Computed values

aqueous cleavage of the Si-O bond of Si(OH)3-OC2H5 (a cluster model of deposited SiO2) by HF with H3O⁺, extra explicit H2O: 3, etchant: 1 mol/L, preassociated, mechanism: associative; ωB97M-V/SMD//B3LYP-D4 (remark: this method missed its lab check; the change with temperature is unreliable); Gibbs energy of activation at 80 °C taken as the largest increase from the reactants or any preceding minimum: 71.5 kJ/mol; log10 of the reaction rate per bond in 1/s from the Eyring equation at 80 °C with the preassociated etchant complex at 1 M: 2.3
amorphous indium zinc oxide with an atomic In:Zn ratio of 1:3, In atom (bonded to 5 O; 3.85 Å from the defect) at an O vacancy (charge 0; the missing O was bonded to 3 In and 1 Zn; nearest metals In at 1.8 Å, In at 2.0 Å, Zn at 2.5 Å, In at 2.7 Å and In at 3.5 Å); LAK on r2SCAN geometries (remark: such values missed their lab check, which had only other elements; a learned potential made the glass; it may ionize in a larger cell); ¹¹⁵In NQCC (C_Q): 245 MHz
a free-standing (100) film of 6 cation layers cut from polar orthorhombic (Pca21) Hf0.5Zr0.5O2, polar axis c, Hf and Zr in alternate planes, 1×2 cell, bare, doped with 2 In for Hf and 1 O vacancy per 51 Å² cell, dopants in the middle layers; one-shot HSE06 on r2SCAN+rVV10 orbitals and geometries (remark: not checked against measurements; the doped film is only metastable; includes a rearrangement of a face); In solution energy with bixbyite In2O3 as the In source and monoclinic HfO2 as the sink: 0.763 eV per In
clean TiN(100) slab, Cl atom (bonded to Ta, and to Ti of the surface; one of 4 alike) of intact adsorbed TaCl5, coverage 0.86 × 10¹⁴ cm⁻²; RPBE ΔSCF on r2SCAN+rVV10 geometries (remark: not checked against measurements); ΔEB(Cl 2p3/2) + Φ(adsorbate-free surface), relative to the average over 5 Cl bonded to Ta in gaseous TaCl5: -3.95 eV
adsorbed AlH(CH3)2 on iPr-amd-precovered (1.2 nm⁻²) Al/Ni-terminated NiAl(110), 1.64 nm² cell, iPr-amd: N,N'-diisopropylacetamidinate; rev-vdW-DF2 (remark: this method missed its lab check on clean surfaces); adsorption energy E_ads (negative = bound): -1.73 eV
a-InGaZnO (In:Ga:Zn = 4:1:1), In atom (bonded to 5 O; 2.98 Å from the defect) at interstitial H (charge -1; as a hydroxyl; nearest metals In at 2.6 Å, In at 2.7 Å, In at 2.7 Å, In at 3.0 Å and In at 3.1 Å); r2SCAN (remark: such values missed their lab check, which had only other elements; a learned potential made the glass; it may ionize in a larger cell; metals trap two of the electrons, and in HSE06 such forms are almost never as stable as charge +1); ¹¹⁵In NQCC (C_Q): -174 MHz; quadrupole asymmetry parameter η: 0.66
monoclinic zirconium dioxide, Sc–H defect pair (Sc_Zr–H_i), charge +1, spin 1/2, about C1 symmetry, nucleus: H with 1 O at 0.98 Å and 1 Sc at 2.28 Å, part of the defect, 2.66 Å from the atom with the most spin; HSE06 (remark: a lower, rearranged state exists); ¹H principal hyperfine coupling constant (smallest in magnitude): -1.79 MHz; ¹H A-tensor principal component of second-largest magnitude: -3.86 MHz; ¹H A-tensor principal component of greatest magnitude: 6.55 MHz
platinum dialuminide (PtAl2) (space group Fm-3m, No. 225), freestanding 0.94-nm-diameter nanowire oriented along the [100] direction, 24 atoms per unit cell, composition Al16Pt8, T = 300 K, transport along the wire axis; PBEsol on rescaled r2SCAN geometries (remark: not checked against measurements); ballistic conductance for a Fermi level shift of -0.2 eV: 3.06 G₀; ballistic conductance for a Fermi level shift of -0.1 eV: 4.23 G₀; ballistic conductance for a Fermi level shift of +0.1 eV: 6.24 G₀; ballistic conductance for a Fermi level shift of +0.2 eV: 6.95 G₀
O vacancy with added H near the Al2O3/As-terminated In0.5Ga0.5As(001) interface, a-Al2O3, 2.8 Å from interface 1 = upper As-terminated In0.5Ga0.5As(001) surface in contact with Al2O3; HSE06 (remark: one site in one model; shallow levels aren't counted); lowest-energy charge state over the entire In0.5Ga0.5As bandgap: 1 e
amorphous-phase TiO2, one N2 molecule, at one cell's bottleneck, in a ring of 7 Ti and 7 O atoms, centred 0.75 Å from the nearest atom of the undisturbed glass, closest contact N to O 2.07 Å; rev-vdW-DF2 on r2SCAN+rVV10 geometries (remark: not checked against measurements; a learned potential made the glass; bonds of the glass change; a lower path may be missing); permeation barrier (highest point on the lowest-barrier path through the glass, relative to the free gas): 4.11 eV; diffusion activation energy ED (maximum along the most favourable pathway through the glass, measured from the most stable site): 2.80 eV
titanium aluminide (TiAl) (space group P4/mmm, No. 123), freestanding 1.28-nm-diameter nanowire oriented along the [100] direction, indices of the four-atom cell, 32 atoms per repeat (Al16Ti16), 300 K, axial current; RPBE on rescaled r2SCAN geometries (remark: not checked against measurements); conductance in the ballistic limit: 4.37 G₀; ballistic electrical conductance divided by cross-section area: 0.256 ×10¹⁵ S/m²; ballistic conductance per area normalized to the bulk value: 0.301; σ/σ_bulk in the constant relaxation time approximation with τ = τ_bulk: 0.101; relative contribution of the majority spin channel to the total ballistic conductance: 51 %
reaction Al(N(CH3)2)2(MeCp)* → Al(N(CH3)2)2* + (MeCp)* on Al-terminated D023-ZrAl3(110); harmonic transition-state theory on optB88-vdW//rev-vdW-DF2 (remark: the same calculation in rev-vdW-DF2 missed its lab check on barriers); log10 of the forward rate coefficient in s⁻¹ at 200 °C: 7.6; log10 of the forward rate coefficient in s⁻¹ at 300 °C: 8.5; log10 of the forward rate coefficient in s⁻¹ at 400 °C: 9.1; log10 kb (s⁻¹ per site, unit coverages) at 300 °C: 5.1; log₁₀ of the surface reaction probability per collision from the gas phase at 300 °C: 0.0